DFT results

At the r²SCAN level, NiTa<sub>2</sub>P in Pnma shows a volume of 14.2 A^3/atom. According to r2SCAN+rVV10, NiRbI<sub>3</sub> in P6<sub>3</sub>/mmc has a net magnetic moment μ of 0.00 μB per atom. According to r²SCAN, IrO<sub>2</sub>H in Pmn2<sub>1</sub> has a density ρ of 11.07 g/cm³, an E<sub>hull</sub> (compound itself excluded from the hull) of 114 meV atom⁻¹ and a crystal binding energy relative to isolated atoms of 4.60 eV/atom. According to r2SCAN+U, MnCoF<sub>4</sub> in Cmmm has a volume of 12.5 A^3/atom. According to r²SCAN, Cu<sub>2</sub>AsO<sub>4</sub>Cl in P2<sub>1</sub>/m has a density ρ of 4.45 g/cm³, an E<sub>hull</sub> (compound itself excluded from the hull) of 33 meV atom⁻¹ and a crystal binding energy relative to isolated atoms of 3.90 eV/atom. According to r2SCAN+U, Fe3VO6 in R3 has a max. atomic moment of 3.90 μB, a saturation magnetization of 0.34 T and a lowest energy among non-FM spin configurations, referenced to FM of -212 meV per magnetic atom. According to r2SCAN+rVV10, GdBaI<sub>5</sub> in C2/c has a density ρ of 4.84 g/cm³, an E<sub>hull</sub> (compound itself excluded from the hull) of 105 meV atom⁻¹ and a crystal binding energy relative to isolated atoms of 3.67 eV/atom. At the PBE level, Mg<sub>2</sub>Gd in Fd-3m shows a net magnetic moment μ of 0.00 μB per atom. According to r2SCAN+U, V<sub>2</sub>CrO<sub>4</sub> in P4<sub>1</sub>22 has a density ρ of 4.83 g/cm³ and an E<sub>hull</sub> (compound itself excluded from the hull) of 25 meV atom⁻¹. According to r²SCAN, AgAlS<sub>2</sub>O<sub>8</sub> in C2/m has a net magnetic moment μ of 0.00 μB per atom. According to HSE06, sodium scandium tetrafluoride in I4<sub>1</sub>/a has a calculated minimum vertical gap between the valence and conduction bands of 8.67 eV. According to r²SCAN, Sn<sub>2</sub>Ni<sub>4</sub>La in I4/mcm has a volume of 16.7 A^3/atom.